With r2SCAN meta-GGA, we obtain for La3RhC4 (C2/m) a single-crystal elastic constant C44 of 59.4 GPa, a single-crystal elastic constant C55 of 34.4 GPa, a single-crystal elastic constant C66 of 8.3 GPa, a single-crystal elastic constant C15 of -35.3 GPa, a single-crystal elastic constant C25 of 2.4 GPa and a single-crystal elastic constant C35 of 14.3 GPa.